First-principles data

Task: estimate the PBEsol, for the best-conducting or the mean polarisation result for tetragonal CuLi4Si2Zn (#115) (wavelength: 633, thickness: 10).
Answer: lowest plasmon energy ħω_p (highest-conductivity or averaged polarization) 1.63 eV